Calculated properties

formula; symmetry; case; method; distance between the Mo-Mo neighbours that the load stretches most (at 0% tensile strain) [Å]; distance between the Mo-Mo neighbours that the load stretches most (at 1% tensile strain) [Å]; distance between the Mo-Mo neighbours that the load stretches most (at 2.5% tensile strain) [Å]; distance between the Mo-Mo neighbours that the load stretches most (at 5% tensile strain) [Å]; distance between the Mo-Mo neighbours that the load stretches most (at 7.5% tensile strain) [Å]; distance between the Mo-Mo neighbours that the load stretches most (at 10% tensile strain) [Å]
Mo; Im-3m; relaxed [100] tensile loading at a fixed hydrostatic pressure of 4 GPa, with the pressurized crystal as the stress and strain reference; r²SCAN; 3.136; 3.168; 3.215; 3.293; 3.371; 3.450